reaction SiH3N(CH3)2* → N(CH3)2* + SiH3* on Si-terminated Mo3Si(110) precovered with 3.0 CO per nm², surface cell area 1.35 nm²; optB88-vdW//rev-vdW-DF2 (remark: the same calculation in rev-vdW-DF2 missed its lab check on clean surfaces' barriers); Ea from the adsorbed reactant 1.49 eV; transition-state energy relative to the gas-phase reactant -0.66 eV; change in transition-state energy from the clean surface, with both energies relative to the gas -0.09 eV
2H-moly disulfide, N replacing S adjacent to Ta replacing Mo, 2H polytype, at the measured lattice, charge -1, Cs symmetry, local vibrational mode: the 3rd highest of 3; RPBE; harmonic vibrational wavenumber 520 cm^-1
elementary step Al(CH3)3F* + * → Al(CH3)3* + F* on Pt(111); rev-vdW-DF2 (remark: this method missed its lab check; a bond is so stretched that an adsorbate may be little more than its pieces; the top lies below the separated reactants or products); Ea from the adsorbed reactant 1.63 eV
α-cristobalite SiO2(101) with 4.9 single silanols per nm², band of the Si-O stretch of OH bonded to Hf and Si (one mode per cell) at the reacting site after the step O-Hf(C5H5)(OH)2* + H2O → O-Hf(OH)3* + CpH (earlier: HfCp(NMe2)3 binds at O-H and loses NMe2 as HNMe2, then H2O replaces the grafted group's NMe2 with OH, releasing HNMe2 (twice)), 1.6 nm² cell; rev-vdW-DF2 (remark: the product may have lower forms); avg. bond length (stretching bonds) 1.661 Å